Task: estimate the r2SCAN meta-GGA result for the (11-20) surface of RhCo3Pt (space group R3m) (3.9 Å film).
Answer: workfunction 4.67 eV

Q: What does r2SCAN meta-GGA give for GaNiSc2 (110) (space group #123) (6.8 Å thick)?
A: The workfunction is 3.85 eV.

Q: What does DFT (PBEsol) give for AgAuBaMg (11-20) (space group #160) (9.5 Å thick)?
A: The workfunction is 3.25 eV.

Task: estimate the MS1 result for Al2NiTi (110) (space group #123) (6.0 Å thick).
Answer: workfunction 4.35 eV

Q: What does r2SCAN meta-GGA give for a (001)-oriented film of ordered ScTa0.5Nb0.5Ge (approximately 15 Å thick, with Ti on the outermost Sc sites) (remark: doubtful)?
A: The workfunction is 3.53 eV.

Q: What does r2SCAN meta-GGA give for Ca2FeO6Re (010) (space group #14) (11.1 Å thick) (remark: doubtful)?
A: The workfunction is 4.38 eV.

Task: estimate the optB88-vdW result for Rh2YZn4 (100) (space group #136) (7.4 Å thick).
Answer: workfunction 4.24 eV

Task: estimate the HSE03 result for a (10-11)-oriented film of O2Zr3 (approximately 12 Å thick, with Sn on the outermost Zr sites) (remark: doubtful: this k-mesh is coarse for a metal).
Answer: workfunction 3.65 eV

Q: What does r2SCAN meta-GGA give for Pt2Sc3Sn3 (10-10) (space group #189) (19.3 Å thick)?
A: The workfunction is 3.88 eV.

Task: estimate the r²SCAN+SOC result for NbTaVW (110) (space group #216) (4.5 Å thick).
Answer: workfunction 4.56 eV

Task: estimate the HSE06 hybrid DFT result for the (11-20) surface of YZrB4 (space group P6/mmm) (4.8 Å film).
Answer: workfunction 3.58 eV

Q: What does HSE06 hybrid DFT give for CuMg2Sc3 (110) (space group #123) (9.2 Å thick)?
A: The workfunction is 3.41 eV.

Task: estimate the BEEF-vdW result for Ca2Zn3 (100) (space group #71) (6.6 Å thick).
Answer: workfunction 3.21 eV

Task: estimate the HSE06 hybrid DFT result for As2Hg (10-11) (space group #164) (5.6 Å thick) (remark: doubtful).
Answer: workfunction 4.53 eV

Q: What does HSE06 hybrid DFT give for GeOZr3 (110) (space group #63) (13.4 Å thick)?
A: The workfunction is 3.61 eV.

Task: estimate the optPBE-vdW result for a (010)-oriented film of Au5Cu (~8 Å thick ({11-20} of the parent hexagonal lattice), outermost Au replaced by Ag).
Answer: workfunction 4.53 eV

Q: What does DFT (PBEsol) give for a (10-10)-oriented film of CoO6Pt2 (thickness: approx. 13 Å, indexing: ordered cell, substitution: Se for outermost O)?
A: The workfunction is 5.39 eV.

Q: What does HSE06 hybrid DFT give for the (110) surface of PtGaGe (space group F-43m) (6.3 Å film)?
A: The workfunction is 4.67 eV.

Q: What does HSE12s give for Ge2Ni3SiTi3 (10-10) (space group #189) (10.7 Å thick)?
A: The workfunction is 3.64 eV.

Q: What does HSE06 hybrid DFT give for AgRhTe4 (100) (space group #10) (10.2 Å thick)?
A: The workfunction is 5.40 eV.

Task: estimate the DFT (PBEsol) result for the (10-10) surface of tungsten tetraboride (WB4) (space group #194) (5.1 Å thick).
Answer: workfunction 4.87 eV

Task: estimate the DFT-LDA result for ordered Mg0.25Zn0.75Rh (11-20) (space group #166) (10.6 Å thick).
Answer: workfunction 4.63 eV

Q: What does r²SCAN+SOC give for a nanosheet of S2Se2SnW (space group #8) (2 ML) (remark: doubtful)?
A: The workfunction is 5.86 eV.

Task: estimate the r²SCAN+SOC result for BaSr2Zn (110) (space group #99) (5.7 Å thick).
Answer: workfunction 2.58 eV

Q: What does WC give for the (110) surface of InSn2Te4 (space group I-42d) (3.7 Å film)?
A: The workfunction is 4.92 eV.

Task: estimate the DFT (PBEsol) result for the (110) surface of Zr2NbIn (space group P4/mmm) (7.5 Å film).
Answer: workfunction 4.26 eV

Task: estimate the r²SCAN+D3(BJ)-ATM result for a neutral Cl vacancy in a sheet of AgBrCl (36-atom cell) (remark: doubtful).
Answer: workfunction 6.55 eV

Q: What does TM give for the (10-11) surface of Hf5N4 (space group R-3m) (5.5 Å film)?
A: The workfunction is 3.94 eV.

Q: What does HISS give for Ir2Pt (0001) (space group #164) (6.7 Å thick)?
A: The workfunction is 5.51 eV.

Q: What does HISS give for AuIn2Ni (11-20) (space group #164) (4.2 Å thick)?
A: The workfunction is 4.28 eV.

Task: estimate the DFT (PBEsol) result for Pt2Ti (010) (space group #71) (5.7 Å thick).
Answer: workfunction 4.49 eV

Q: What does DFT (PBEsol) give for Cl6LiTiTl2 (10-10) (space group #148) (6.0 Å thick)?
A: The workfunction is 4.17 eV.